Computed values

- BaSrCaMoO6 (space group F-43m): r2SCAN meta-GGA excess enthalpy over a mechanical mixture of Fm-3m Ba2CaMoO6 and Fm-3m Sr2CaMoO6 3.165 meV/atom